Calculated properties

r²SCAN predicts that CaYGa3 (Cmcm) has an electronic DOS at the Fermi energy of 0.42 per eV per atom.

r²SCAN predicts that Ho2(CO3)3 (I213, No. 199) has an atomic volume of 13.3 Å3/atom.

r²SCAN predicts that LaSc2Co (C2/m, No. 12) has a nearest-neighbour bond length d(Sc–Co) of 2.61 Å and a nearest-neighbour bond length d(La–Co) of 2.86 Å.

r2SCAN+rVV10 predicts that Al2Se2IBr (Cm, No. 8) has a formation energy from the elements of -1.00 eV atom⁻¹.

r2SCAN+rVV10 gives Rb6InBi3 (P21/m, No. 11) a computed E_gap of 0.26 eV.

r2SCAN+rVV10 gives cubic CsGeBr3 (Pm-3m) an occupied Br 4p band centre relative to the VBM of -3.49 eV.

r2SCAN + spin-orbit coupling gives RbTl2SbO4 (Cm, No. 8) a spin splitting ΔEVB of 4 meV, a linear-in-k valence-band spin-splitting parameter of 0.10 eV Å, a CB spin splitting of 7 meV and a spin-splitting parameter α of the conduction band of 0.16 eV Å.

r2SCAN+rVV10 predicts that Y3Bi2Te (P-3m1) has an optical reflectivity R at 450 nm of 38 %, an optical reflectivity R at 550 nm of 39 %, an optical reflectivity R at 633 nm of 36 % and an optical reflectivity R at 650 nm of 35 %.

r2SCAN+U gives K2SrNi(NO2)6 (Fm-3, No. 202) a formation energy from the elements of -0.99 eV atom⁻¹.

r²SCAN gives Ca2AlRhO5 (Cmc21, No. 36) a bulk modulus K of 125 GPa.

r2SCAN + spin-orbit coupling gives CdGaCl4 (P-1, No. 2) an Eg (r2SCAN+SOC) of 3.17 eV.

r²SCAN predicts that V4Ru4Rh5 (I4/m, No. 87) has an average Bader volume of V of 9.4 Å³, an average Bader volume of Ru of 15.3 Å³ and an average Bader volume of Rh of 15.4 Å³.

r2SCAN+rVV10 predicts that Tl4OBrF (P21/m, No. 11) has an atomic volume of 26.9 Å3/atom.

r²SCAN gives Mg3Rh2PdSn3 (P-62m, No. 189) a spectral position of the reflectivity minimum of 460 nm and a R at the reflectance dip of 41 %.

r2SCAN+rVV10 gives NaAlPo2 (I4/mcm, No. 140) a nearest-neighbour bond length d(Al–Po) of 2.74 Å and a distance between nearest sodium atoms of 3.50 Å.

r²SCAN gives PdAgAu6 (P4/mmm, No. 123) a bulk modulus K of 151 GPa.